formula & symmetry & system & theory & remark & result \\
\hline
ZnLaCaSbO$_6$ & Cm & - & PBEsol+U & - & computed VBM–CBM gap 2.87 eV \\
Hg$_3$MgS$_2$Te$_2$ & R3m & +2% biaxial strain in the (0001) plane, other dimensions held & MACE-MPA-0 (machine-learned potential) & - & E$_{strain}$ 7.304 meV atom⁻¹; average of the two in-plane principal stresses (tension taken as positive) 1.779 GPa \\
CrTi$_2$H$_2$ & I4/mmm & - & SevenNet-l3i5 (machine-learned potential) & without LO-TO splitting & top zone-centre optical mode 1648 cm-1 \\
Ag$_3$CuNa$_2$Cl$_6$ & C2 & -2.4% biaxial strain in the (100) plane & ωB97X & - & computed direct gap E$_g$,dir 7.447 eV \\